| compound | space group | case | functional | remark | result |
|---|---|---|---|---|---|
| cubic perovskite MgCsF3 | - | - | G0W0@r2SCAN, before the exciton | - | calculated band gap by G0W0, before the exciton 11.44 eV |
| Ag2CuSbO4 | P1 | - | r2SCAN+rVV10 | - | density 7.12 g/cm³; energy above competing phases 50 meV/atom; cohesive energy 3.98 eV/atom; states at Fermi level 0.13 per eV per atom |
| GaCoBaN2 | #1 | - | r2SCAN meta-GGA | - | density 5.51 g/cm³; energy above competing phases 91 meV/atom; cohesive energy 4.34 eV/atom; states at Fermi level 0.05 per eV per atom |
| Mn2CoS3 | #71 | - | r2SCAN+rVV10 | - | density 4.53 g/cm³; energy above competing phases 75 meV/atom; cohesive energy 4.35 eV/atom |
| TcKO3 | #221 | - | r2SCAN meta-GGA | - | strongest hopping in the frontier d bands 0.405 eV; spread of the frontier d orbitals' levels 0.00 eV; width W of the frontier d bands 3.88 eV; dimensions in which the strong hoppings join the ions 3 |
| IrMnCsH6 | #156 | - | r2SCAN meta-GGA | - | energy of formation -0.3 eV/atom |
| FeLiGe | #11 | - | r2SCAN meta-GGA | - | bulk modulus 64 GPa |
| Mn7Li5O16 | #58 | - | r2SCAN+U | - | shear modulus 70 GPa; Young's modulus 178 GPa |
| Ga4PdCr7 | #123 | - | r2SCAN meta-GGA | - | energy of formation -0.1 eV/atom |
| TiCrSrO6 | #2 | spin-restricted | r2SCAN meta-GGA | - | calculated band gap 2.7 eV |
| InRu2Sb5 | #12 | - | r2SCAN+rVV10 | - | volume 25 Å³/atom |
| CuFeSb | #160 | - | r2SCAN meta-GGA | - | bulk modulus 97 GPa |
| RuInNiLaO6 | #129 | - | r2SCAN+U | - | volume 12 Å³/atom |
| Pd5As3 | #6 | - | r2SCAN+rVV10 | - | energy of formation -0.3 eV/atom |
| Cu2BaO4 | #65 | - | SCAN | - | net moment 0.0 μB/atom |
| U4Co4AlGe | P-4 | - | r2SCAN meta-GGA | the magnetic order is undecided | net moment 0.5 μB/atom |